## Cu₂O₃Rb₂ [#46]
r²SCAN+U results
E_form: -1.08 eV per atom